| crystal | symmetry | theory | remark | result |
|---|---|---|---|---|
| AlWO5 | P-1, No. 2 | r2SCAN+rVV10 | - | largest atom-resolved magnetic moment 0.56 μB; magnetization 0.00 T |
| Ag2CrV3S8 | R3m, No. 160 | r2SCAN+rVV10 | - | largest atom-resolved magnetic moment 2.78 μB; magnetization 0.32 T; abs((N_↑ − N_↓)/(N_↑ + N_↓)) at E_F 91 %; energy of the lowest non-ferromagnetic order relative to the ferromagnetic state 29.2 meV per magnetic atom |
| Y2VTe5 | C2/m | r2SCAN+rVV10 | - | largest atom-resolved magnetic moment 2.52 μB; magnetization 0.00 T; energy of the lowest non-ferromagnetic order relative to the ferromagnetic state -31 meV per magnetic atom |
| TiTaMn2Ge2 | P-62m, No. 189 | DFT-r2SCAN | - | largest atom-resolved magnetic moment 3.27 μB; magnetization 0.71 T; abs((N_↑ − N_↓)/(N_↑ + N_↓)) at E_F 15 %; energy of the lowest non-ferromagnetic order relative to the ferromagnetic state 6 meV per magnetic atom |
| Mn4AlW2SiO12 | P-1, No. 2 | r2SCAN+U | - | largest atom-resolved magnetic moment 4.19 μB; magnetization 0.00 T; energy of the lowest non-ferromagnetic order relative to the ferromagnetic state -53 meV per magnetic atom |
| K4LiSn2N3 | P1, No. 1 | DFT-r2SCAN | the magnetic order is undecided | largest atom-resolved magnetic moment 0.27 μB; magnetization 0.04 T; abs((N_↑ − N_↓)/(N_↑ + N_↓)) at E_F 52 %; energy of the lowest non-ferromagnetic order relative to the ferromagnetic state -36 meV per magnetic atom |
| Ni2P2O7 | C2/c, No. 15 | r2SCAN+U | - | largest atom-resolved magnetic moment 1.74 μB; magnetization 0.00 T; energy of the lowest non-ferromagnetic order relative to the ferromagnetic state -1.6 meV per magnetic atom |
| ZnPtCrO3 | Cm | r2SCAN+U | the magnetic order is undecided | largest atom-resolved magnetic moment 2.40 μB; magnetization 0.49 T; abs((N_↑ − N_↓)/(N_↑ + N_↓)) at E_F 53 %; energy of the lowest non-ferromagnetic order relative to the ferromagnetic state 0.0 meV per magnetic atom |